We ran HSE06 on Rb2Mg2H4ClF (I4/mmm) (remark: doubtful: the cell and its end members may not have kept one structure) and found that its mixing energy relative to RbMgH2F and RbMgH2Cl in the P4/mmm structure is 22.00 meV atom⁻¹.